At the DFT-PBEsol level, the band of the umbrella of CH3 bonded to O (2 modes per cell) at the reacting site after the step O-Hf(OMe)3* + H2O → O-Hf(OH)(OMe)2* + MeOH (earlier: Hf(OMe)4 monomer binds at O-H and loses OMe as MeOH) on α-cristobalite SiO2(101) with 4.9 single silanols per nm² (1.6 nm² cell) (remark: such values missed their lab check in r2SCAN+rVV10; the product may have lower forms) shows an intensity-weighted mean harmonic frequency of 1409 cm⁻¹.

At the r2SCAN+rVV10 level, the band of the Si-Si stretch of SiH2 bonded to two Si (mixed with the Si-Si stretch of SiH3 bonded to Si; one mode per cell) at the reacting site after the step Si2H6(g) → Si2H5* + H* (at an adatom and the nearest rest atom (bare Si and bare Si)) on clean Si(111)-2×2 with adatoms (cell area 1.5 nm²) (remark: the product may have lower forms) shows a band position (harmonic approximation) of 468 cm⁻¹.